First-principles data

r2SCAN with HSE06's shift gives amorphous Al oxynitride with 43% N (remark: a learned potential made the glass) a calculated Tauc gap of 4.41 eV and a refractive index at 633 nm of 1.864.
r2SCAN with HSE06's shift gives amorphous (HfO2)0.62(MgO)0.23(ZrO2)0.15 (remark: a learned potential made the glass) a calculated Tauc gap of 5.45 eV and a refractive index at 633 nm of 2.045.
DFT (r2SCAN) predicts that amorphous In17As26Se57 (at.%) (remark: a learned potential made the glass) has a static dielectric constant of 17.2.
r2SCAN with HSE06's shift predicts that amorphous Si0.84Ba0.06Al0.05B0.05O0.93N0.64 (remark: a learned potential made the glass) has a calculated Tauc gap of 4.97 eV and a refractive index at 633 nm of 1.729.
r2SCAN with HSE06's shift gives amorphous As19Sb21Te25Se35 (at.%) (remark: a learned potential made the glass; this method failed a lab check: Tauc gap, between like materials) a calculated Tauc gap of 1.03 eV.
r2SCAN+rVV10 gives Si₀.₇₇Y₀.₁₃Mg₀.₁O₁.₈₃₅ glass (remark: a learned potential made the glass) a density of 2.781 g/cm³, a Young's modulus of 74.0 GPa, a mean coordination of the cations of 4.33, a mean bond length of 1.788 Å and a formation energy of -3.06 eV/atom.
r2SCAN with HSE06's shift gives amorphous (Ta2O5)0.342(TiO2)0.537(SiO2)0.121 (remark: a learned potential made the glass) a calculated Tauc gap of 4.40 eV and a refractive index at 633 nm of 2.108.
r2SCAN with HSE06's shift predicts that amorphous Sn14Ge50Se36 (at.%) (remark: a learned potential made the glass; this method failed a lab check: Tauc gap, between like materials) has a calculated Tauc gap of 0.535 eV.
r2SCAN with HSE06's shift predicts that amorphous Al61Si39 oxynitride with 5% N (remark: a learned potential made the glass) has a calculated Tauc gap of 5.82 eV and a refractive index at 633 nm of 1.624.
r2SCAN+rVV10 gives amorphous Si0.93Zr0.07O0.18N1.21 (remark: a learned potential made the glass) a density of 3.179 g/cm³, a Young's modulus of 224 GPa, a mean coordination of the cations of 4.15, a mean bond length of 1.778 Å and a formation energy of -1.32 eV/atom.
r2SCAN with HSE06's shift gives amorphous (B2O3)0.418(SiO2)0.582 (remark: a learned potential made the glass) a calculated Tauc gap of 7.88 eV and a refractive index at 633 nm of 1.459.
r2SCAN with HSE06's shift predicts that amorphous Ge5Te35S60 (at.%) (remark: a learned potential made the glass) has a refractive index at 1550 nm of 3.169.